Calculated properties

With r2SCAN, we obtain for the (10-11) surface of TiAl in R-3m (10.0 Å film) a mean density of states in a window of roughly ±0.2 eV centred on EF of 0.884 states/eV per atom. With r2SCAN, we obtain for Mg2ScCu in No. 139 a mean density of states in a window of roughly ±0.2 eV centred on EF of 0.668 states/eV per atom. With BEEF-vdW, we obtain for Ta2Al3 in No. 43 a mean density of states in a window of roughly ±0.2 eV centred on EF of 0.583 states/eV per atom. With r2SCAN, we obtain for Au3In3Sn2(110) surface in No. 25 (7.1 Å thick film) a mean density of states in a window of roughly ±0.2 eV centred on EF of 0.457 states/eV per atom.